Ba$_2$Cu$_4$Sn$_3$Bi intermetallic (P$\bar{4}$m2) (+2% biaxial strain in the (100) plane) was studied in r²SCAN+SOC (remark: doubtful), where its mean density of states in a window of roughly ±0.2 eV centred on E$_F$ equals 0.507 states/eV per atom.

SrGa4Ge3 (P4/mmm) was studied in LDA (VWN), where its mean density of states in a window of roughly ±0.2 eV centred on E$_F$ equals 0.468 states/eV per atom.

Within HSE06 hybrid DFT, the chromium cobalt boride CrCo$_2$B$_4$ (Immm) is found to have a mean density of states in a window of roughly ±0.2 eV centred on E$_F$ of 0.237 states/eV per atom.

Within r²SCAN+rVV10, Nb3ZnIn2 (P4/mmm) (at 12 GPa) (remark: doubtful) is found to have a mean density of states in a window of roughly ±0.2 eV centred on E$_F$ of 0.362 states/eV per atom.

TiW$_2$Al$_5$ intermetallic (P4/mmm) was studied in TASK, where its mean density of states in a window of roughly ±0.2 eV centred on E$_F$ equals 0.485 states/eV per atom.

NbRh (P4/mmm) was studied in HSE06 hybrid DFT, where its mean density of states in a window of roughly ±0.2 eV centred on E$_F$ equals 0.586 states/eV per atom and its average Fermi velocity equals 8.440 10⁵ m/s.

the lanthanum cobalt silicide LaCoSi$_2$ (Cmcm) (on the lattice of LaCoGe2) was studied in DFT (PBEsol), where its mean density of states in a window of roughly ±0.2 eV centred on E$_F$ equals 0.634 states/eV per atom.

Co$_2$CuIn$_4$ intermetallic (C2/m) was studied in DFT (PBEsol), where its mean density of states in a window of roughly ±0.2 eV centred on E$_F$ equals 0.768 states/eV per atom, its near-E$_F$ spin polarization equals -49.81 % and its largest atomic spin magnetic moment equals 1.033 Bohr magnetons.